First-principles data

Pr₃NiSi₃ in Imm2, No. 44; r2SCAN; mass per unit volume: 5.90 g/cm³; decomposition energy (negative if stable): 21 meV/atom; density of states at the Fermi level: 0.60 per eV per atom
Y3RuO6 in R-3; r2SCAN; mass per unit volume: 5.92 g/cm³; atomization energy per atom: 6.71 eV atom⁻¹